Computed values

[DFT-LDA] VNi6In in P4/mmm, no. 123, neutral In-on-Ni antisite defect (In_Ni) (next to 8 Ni and 4 V), 32-atom cell, chemical potentials of the pure elements (remark: doubtful: it includes the strain energy of another functional's geometry): formation energy = 1.17 eV
[HSE06 hybrid DFT] Sc2InF7 in Cmmm, no. 65, neutral missing F atom (v_F) (site 1 of 3), 30-atom cell, chemical potentials of the pure elements: formation energy = 6.38 eV
[r2SCAN meta-GGA] Ag12Zn3Al in P4/mmm, neutral Al-on-Ag antisite (site 5 of 5), 32-atom cell, from the pure elements (remark: doubtful): formation energy = -0.17 eV
[DFT (PBEsol)] Sr3VSi2O8 in P-3m1, no. 164, neutral missing Si atom (Va_Si), 42-atom cell, chemical potentials of the pure elements: formation energy = 3.37 eV
[DFT-LDA] Sr2Zn3SnGe4 in P-4m2, no. 115, neutral Zn-on-Ge antisite defect (Zn_Ge) (site 1 of 3), 30-atom cell, chemical potentials of the pure elements (remark: doubtful: it includes the strain energy of another functional's geometry): formation energy = 0.45 eV
[PET-OMat-S (machine-learned potential)] Sn4AsSeS2 in P2/m, neutral S-on-As antisite, 32-atom cell, from the pure elements: formation energy = -0.95 eV
[r2SCAN meta-GGA] MoRuIrO6 in P3m1, neutral Ru vacancy, 36-atom cell, from the pure elements: formation energy = 2.15 eV
[SevenNet-0 (machine-learned potential)] HfZr2Ti3N6 in P2/m, neutral Ti vacancy (site 2 of 2), 24-atom cell, from the pure elements: formation energy = 2.97 eV
[N12] Ru6CoCuAl8 in P4/mmm, no. 123, neutral missing Ru atom (v_Ru) (site 1 of 4), 32-atom cell, chemical potentials of the pure elements: formation energy = 1.65 eV
[r²SCAN+rVV10] YNi2Ga in P63/mmc, neutral Ni vacancy, 32-atom cell, from the pure elements: formation energy = 0.86 eV
[r²SCAN+rVV10] PdCo7Si2Ge2 in Pm, no. 6, neutral missing Ge atom (v_Ge) (site 2 of 2), 24-atom cell, chemical potentials of the pure elements (remark: doubtful: it includes the strain energy of another functional's geometry): formation energy = 1.89 eV
[r²SCAN+SOC] In2Al2P3As in Fmm2, no. 42, neutral As-on-In antisite defect (As_In), 32-atom cell, chemical potentials of the pure elements (remark: doubtful: it includes the strain energy of another functional's geometry): formation energy = 2.25 eV
[DFT-LDA] Sn2GeSi in Pm, neutral Ge-on-Si antisite (next to 1 Ge and 3 Sn), 24-atom cell, from the pure elements (remark: doubtful: it includes the strain energy of another functional's geometry): formation energy = -0.23 eV
[r²SCAN+SOC] Nb8RuAl3C4 in Imm2, no. 44, neutral missing Nb atom (v_Nb) (site 2 of 4), 32-atom cell, chemical potentials of the pure elements (remark: doubtful: it includes the strain energy of another functional's geometry): formation energy = 3.70 eV
[HSE06 hybrid DFT] HfMnInS3 in Cmcm, neutral In vacancy, 36-atom cell, from the pure elements (remark: not the ground state; doubtful: it includes the strain energy of another functional's geometry): formation energy = -0.63 eV
[DFT (PBEsol)] V14MoIr in P4/mmm, no. 123, neutral missing vanadium atom (Va_V) (site 5 of 5), 32-atom cell, chemical potentials of the pure elements: formation energy = 3.02 eV
[r2SCAN meta-GGA] Hf6MoAl in C2/m, no. 12, neutral Hf-on-Al antisite defect (Hf_Al), 32-atom cell, chemical potentials of the pure elements: formation energy = 2.45 eV
[PET-MAD-S 1.6 (machine-learned potential)] Ni3AgCu2Sn2 in P-4m2, neutral Ag-on-Cu antisite, 32-atom cell, from the pure elements: formation energy = 0.45 eV
[optPBE-vdW] Pt9Zn2In in P4/mmm, neutral Pt vacancy (site 1 of 4), 24-atom cell, from the pure elements (remark: doubtful: it includes the strain energy of another functional's geometry): formation energy = 0.77 eV
[WC] HgMgTe2 in R3m, no. 160, neutral Te-on-Hg antisite defect (Te_Hg), 28-atom cell, chemical potentials of the pure elements (remark: doubtful: it includes the strain energy of another functional's geometry): formation energy = 1.39 eV
[rSCAN] Cs4SrSn3Se9 in R3, neutral O interstitial, 34-atom cell, from the pure elements (remark: doubtful: it includes the strain energy of another functional's geometry): formation energy = -0.53 eV
[DFT (PBEsol)] Cd5Zn2S6Se in R3m, no. 160, neutral missing Zn atom (v_Zn) (next to 1 S and 3 Se), 42-atom cell, chemical potentials of the pure elements (remark: doubtful): formation energy = 3.64 eV
[DFT (PBEsol)] SrScAgSSe2 in Cmcm, no. 63, neutral Li in an interstitial position (Li_i), 36-atom cell, chemical potentials of the pure elements: formation energy = -0.03 eV
[r²SCAN+rVV10] In2Ga3P5 in I-4m2, neutral P vacancy (next to 4 Ga), 30-atom cell, from the pure elements: formation energy = 4.02 eV